Calculated properties

c-Si, (B_{Si}–Va_{Si}) defect complex, charge 0, spin 1/2, about Cs symmetry, nucleus: Si with 4 Si at 2.36 Å, 3.81 Å from the atom with the most spin by DD-PBE0 on HSE06 geometries => site spin magnetisation (Voronoi-cell integration) 0.035 electrons